Calculated properties

intermetallic SmPtAl [Pnma]; DFT (r2SCAN); plasma energy ħω_p 3.3 eV; rms Fermi velocity √⟨v_F²⟩ 0.38 ×10⁶ m/s; logarithmic average phonon frequency ω_log 10 meV; α²F(ω)/ω-weighted RMS phonon energy 15 meV; product λ⟨ω²⟩ of electron-phonon coupling strength and mean-square phonon energy 130 meV²; median phonon energy weighted by α²F(ω)/ω 10 meV
B19 MoIr [Pmma]; PBEsol + spin-orbit coupling; plasma energy ħω_p 6.4 eV; rms Fermi velocity √⟨v_F²⟩ 0.58 ×10⁶ m/s; density of states at the Fermi level for both spins 0.67 per eV per atom; electron-phonon interaction constant λ_el-ph 0.45; transport e-ph coupling strength (λ_tr) 0.45; phonon energy at which the cumulative transport electron-phonon coupling reaches half its total 23 meV
ScGe3 [Cmcm]; DFT (r2SCAN); plasma energy ħω_p 5.4 eV; rms Fermi velocity √⟨v_F²⟩ 0.81 ×10⁶ m/s; density of states at the Fermi level for both spins 0.31 per eV per atom; electron-phonon interaction constant λ_el-ph 0.47; transport e-ph coupling strength (λ_tr) 0.54; phonon energy at which the cumulative transport electron-phonon coupling reaches half its total 16 meV
Sc₂TiN₃ (scandium titanium nitride) [I4/mmm]; DFT (r2SCAN); plasma energy ħω_p 5.0 eV; rms Fermi velocity √⟨v_F²⟩ 0.68 ×10⁶ m/s; logarithmic average phonon frequency ω_log 35 meV; α²F(ω)/ω-weighted RMS phonon energy 44 meV; product λ⟨ω²⟩ of electron-phonon coupling strength and mean-square phonon energy 840 meV²; median phonon energy weighted by α²F(ω)/ω 37 meV
Nb3Te [Pm-3n]; PBEsol + spin-orbit coupling; plasma energy ħω_p 4.6 eV; rms Fermi velocity √⟨v_F²⟩ 0.51 ×10⁶ m/s; density of states at the Fermi level for both spins 0.54 per eV per atom; electron-phonon interaction constant λ_el-ph 0.58; transport e-ph coupling strength (λ_tr) 0.58; phonon energy at which the cumulative transport electron-phonon coupling reaches half its total 19 meV
intermetallic MgPdAgIn [F-43m]; DFT (r2SCAN); plasma energy ħω_p 8.2 eV; rms Fermi velocity √⟨v_F²⟩ 1.26 ×10⁶ m/s; density of states at the Fermi level for both spins 0.28 per eV per atom; electron-phonon interaction constant λ_el-ph 0.33; transport e-ph coupling strength (λ_tr) 0.37; phonon energy at which the cumulative transport electron-phonon coupling reaches half its total 8.9 meV
ScTeS [Cmcm]; PBEsol + spin-orbit coupling; plasma energy ħω_p 4.0 eV; rms Fermi velocity √⟨v_F²⟩ 0.67 ×10⁶ m/s; density of states at the Fermi level for both spins 0.32 per eV per atom; electron-phonon interaction constant λ_el-ph 0.32; transport e-ph coupling strength (λ_tr) 0.33; phonon energy at which the cumulative transport electron-phonon coupling reaches half its total 17 meV
intermetallic Nd₃Pt₂ [R-3]; DFT (r2SCAN); plasma energy ħω_p 2.1 eV; rms Fermi velocity √⟨v_F²⟩ 0.22 ×10⁶ m/s; density of states at the Fermi level for both spins 0.93 per eV per atom; electron-phonon interaction constant λ_el-ph 0.80; transport e-ph coupling strength (λ_tr) 0.79; phonon energy at which the cumulative transport electron-phonon coupling reaches half its total 7.3 meV
Au3TiTe4 [P-43m]; DFT (r2SCAN); plasma energy ħω_p 2.5 eV; rms Fermi velocity √⟨v_F²⟩ 0.31 ×10⁶ m/s; logarithmic average phonon frequency ω_log 6.1 meV; α²F(ω)/ω-weighted RMS phonon energy 11 meV; product λ⟨ω²⟩ of electron-phonon coupling strength and mean-square phonon energy 91 meV²; median phonon energy weighted by α²F(ω)/ω 5.3 meV
intermetallic Sc₃Rh₄In [R-3m]; DFT (r2SCAN); plasma energy ħω_p 2.1 eV; rms Fermi velocity √⟨v_F²⟩ 0.39 ×10⁶ m/s; logarithmic average phonon frequency ω_log 17 meV; α²F(ω)/ω-weighted RMS phonon energy 21 meV; product λ⟨ω²⟩ of electron-phonon coupling strength and mean-square phonon energy 32 meV²; median phonon energy weighted by α²F(ω)/ω 19 meV
Pt3Te2 [R32]; PBEsol + spin-orbit coupling; plasma energy ħω_p 3.5 eV; rms Fermi velocity √⟨v_F²⟩ 0.54 ×10⁶ m/s; density of states at the Fermi level for both spins 0.33 per eV per atom; electron-phonon interaction constant λ_el-ph 0.25; transport e-ph coupling strength (λ_tr) 0.25; phonon energy at which the cumulative transport electron-phonon coupling reaches half its total 11 meV
intermetallic EuAg₅ [P6/mmm]; DFT (PBEsol); plasma frequency of the majority-spin carriers 3.4 eV; density of states at the Fermi energy in the majority spin channel 0.35 per eV per atom; majority-spin electron–phonon coupling constant λ 0.22; majority-spin transport electron-phonon coupling constant 0.25; ħω_p (minority spin) 4.2 eV; density of states at the Fermi energy in the minority spin channel 0.16 per eV per atom
Nb₈Ge (niobium germanide) [Fmmm]; DFT (r2SCAN); ħω_p,a 4.0 eV; plasma energy ħω_p in the b direction 3.7 eV; c-axis plasma frequency 2.8 eV
intermetallic Y₂PdPt₃Al₂ [P3m1]; PBEsol + spin-orbit coupling; plasma energy ħω_p 4.3 eV; rms Fermi velocity √⟨v_F²⟩ 0.49 ×10⁶ m/s; logarithmic average phonon frequency ω_log 14 meV; α²F(ω)/ω-weighted RMS phonon energy 18 meV; product λ⟨ω²⟩ of electron-phonon coupling strength and mean-square phonon energy 110 meV²; median phonon energy weighted by α²F(ω)/ω 14 meV
BaPdSi [P213]; DFT (r2SCAN); plasma energy ħω_p 2.2 eV; rms Fermi velocity √⟨v_F²⟩ 0.47 ×10⁶ m/s; density of states at the Fermi level for both spins 0.22 per eV per atom; electron-phonon interaction constant λ_el-ph 0.18; transport e-ph coupling strength (λ_tr) 0.17; phonon energy at which the cumulative transport electron-phonon coupling reaches half its total 14 meV
CaPtSi₃ (calcium platinum silicide) [I4mm]; PBEsol + spin-orbit coupling; plasma energy ħω_p 4.5 eV; rms Fermi velocity √⟨v_F²⟩ 0.69 ×10⁶ m/s; density of states at the Fermi level for both spins 0.28 per eV per atom; electron-phonon interaction constant λ_el-ph 0.44; transport e-ph coupling strength (λ_tr) 0.43; phonon energy at which the cumulative transport electron-phonon coupling reaches half its total 20 meV
Zr₂GaC (zirconium gallium carbide) [R-3m]; DFT (r2SCAN); ħω_p,a 4.8 eV; c-axis plasma frequency 2.8 eV
intermetallic Tm₂NiSn₆ [Cmmm]; DFT (r2SCAN); ħω_p,a 5.7 eV; plasma energy ħω_p in the b direction 2.8 eV; c-axis plasma frequency 5.0 eV
Ti₃N (titanium nitride) [P6₃22]; DFT (r2SCAN); plasma energy ħω_p 1.9 eV; rms Fermi velocity √⟨v_F²⟩ 0.24 ×10⁶ m/s; density of states at the Fermi level for both spins 0.32 per eV per atom; electron-phonon interaction constant λ_el-ph 0.24; transport e-ph coupling strength (λ_tr) 0.28; phonon energy at which the cumulative transport electron-phonon coupling reaches half its total 22 meV
V₂P (vanadium phosphide) [Pnma]; DFT (r2SCAN); plasma energy ħω_p 3.7 eV; rms Fermi velocity √⟨v_F²⟩ 0.32 ×10⁶ m/s; logarithmic average phonon frequency ω_log 25 meV; α²F(ω)/ω-weighted RMS phonon energy 28 meV; product λ⟨ω²⟩ of electron-phonon coupling strength and mean-square phonon energy 450 meV²; median phonon energy weighted by α²F(ω)/ω 24 meV
AlB2-type BaGa₂; DFT (r2SCAN); plasma energy ħω_p 2.9 eV; rms Fermi velocity √⟨v_F²⟩ 0.39 ×10⁶ m/s; logarithmic average phonon frequency ω_log 10 meV; α²F(ω)/ω-weighted RMS phonon energy 13 meV; product λ⟨ω²⟩ of electron-phonon coupling strength and mean-square phonon energy 89 meV²; median phonon energy weighted by α²F(ω)/ω 9.4 meV
cubic Laves phase HoAl₂; DFT (r2SCAN); plasma energy ħω_p 3.8 eV; rms Fermi velocity √⟨v_F²⟩ 0.41 ×10⁶ m/s; density of states at the Fermi level for both spins 0.65 per eV per atom; electron-phonon interaction constant λ_el-ph 0.43; transport e-ph coupling strength (λ_tr) 0.44; phonon energy at which the cumulative transport electron-phonon coupling reaches half its total 22 meV
ZrRhIn5 [P4/mmm]; DFT (r2SCAN); plasma energy ħω_p 4.9 eV; rms Fermi velocity √⟨v_F²⟩ 0.77 ×10⁶ m/s; density of states at the Fermi level for both spins 0.34 per eV per atom; electron-phonon interaction constant λ_el-ph 0.44; transport e-ph coupling strength (λ_tr) 0.43; phonon energy at which the cumulative transport electron-phonon coupling reaches half its total 11 meV
intermetallic MgNb₃Ru₄ [I4/mmm]; DFT (r2SCAN); plasma energy ħω_p 3.4 eV; rms Fermi velocity √⟨v_F²⟩ 0.41 ×10⁶ m/s; density of states at the Fermi level for both spins 0.41 per eV per atom; electron-phonon interaction constant λ_el-ph 0.66; transport e-ph coupling strength (λ_tr) 0.71; phonon energy at which the cumulative transport electron-phonon coupling reaches half its total 16 meV